According to SevenNet-0 (machine-learned potential), LuScTa2O8 (#3) has an atomic volume of 12 Å^3/atom.

At the PET-MAD-S 1.6+D3(BJ) (machine-learned potential) level, In3GaSe2S2 (#156) ((0001)-plane biaxial strain: +3%) shows an atomic volume of 28 Å^3/atom.